Computed values

Cs2LiAgBrCl3 (Pmm2, #25); N12 (remark: doubtful: it includes the strain energy of another functional's geometry); alloy formation enthalpy from the P4mm parent compounds Cs2LiAgBr4 and Cs2LiAgCl4 3.637 meV per atom